Compound & System & Functional & Remark & Result \\
\hline
gaseous MnCp2 & - & ωB97M(2)//PBE0-D3(BJ) & a ground state's spin is unsure & energy of the doublet relative to the sextet -104 kJ/mol \\
gaseous Fe(thd)3 & thd: 2,2,6,6-tetramethyl-3,5-heptanedionato & ωB97M(2)//PBE0-D3(BJ) & a ground state's spin is unsure & energy of the doublet relative to the sextet -26.0 kJ/mol; energy of the quartet relative to the sextet 41.0 kJ/mol \\
gaseous Fe(acac)3 & acac: acetylacetonato & PBE0-D3(BJ) & a ground state's spin is unsure & energy of the doublet relative to the sextet 64.7 kJ/mol; energy of the quartet relative to the sextet 78.9 kJ/mol \\